At the HSE06 level, Hf on Si's site near the interface of monoclinic HfO2(001) on amorphous SiO2 (0.9 Å deep in the a-SiO<sub>2</sub> layer measured from interface 2, bonded to 4 O) (remark: one site in one model) shows a spin-only total magnetic moment of the supercell, charge state -1 of 1 μ_B, a Hf–O bond length, the shortest bond of the Hf atom, in charge state -1 of 1.976 Å, an IAO charge of the Hf atom, charge state -1 of 1.29 e and a largest Hirshfeld atomic magnetic moment, on Hf, in charge state -1 of 0.52 μ_B.
At the HSE06+D3(BJ) level, the F-decorated V_O near the interface of amorphous Al<sub>2</sub>O<sub>3</sub> on SnO(001) (at a depth of 1.1 Å in amorphous Al<sub>2</sub>O<sub>3</sub> from interface 1) (remark: one site in one model) shows a spin-only total magnetic moment of the supercell, charge state 0 of 1 μ_B, a F–Al bond length, the shortest bond of the F atom, in charge state 0 of 1.690 Å, an IAO charge of the F atom, charge state 0 of -0.59 e and a largest Hirshfeld atomic magnetic moment, on Al, in charge state 0 of 0.52 μ_B.
According to HSE06, a regular Si-Si bond with added 2 H near the interface of SiO2 on relaxed Si0.5Ge0.5(001) (within Si<sub>0.5</sub>Ge<sub>0.5</sub>, 0.7 Å from interface no. 2) (remark: one site in one model) has a spin-only total magnetic moment of the supercell, charge state +1 of 1 μ_B and a largest Hirshfeld atomic magnetic moment, on Si, in charge state +1 of 0.55 μ_B.
According to HSE06, a Si dangling bond (backed by two Si and one O) with added H near the interface of Al-doped HfO2/SiO2 on Si(001) (0.5 Å inside the Si from interface 4, where its bottom (001) surface meets SiO<sub>2</sub>) (remark: one site in one model) has a spin-only total magnetic moment of the supercell, charge state 0 of 0.00 μ_B.